First-principles data

## NiRuSn4 in I4/mcm
DFT (r2SCAN) results
wavelength (dip in reflectance): 660 nm
reflectance (dip in reflectance): 47 %

## Ir2NiNb in P4/mmm
DFT (r2SCAN) results
wavelength (dip in reflectance): 410 nm
reflectance (dip in reflectance): 61 %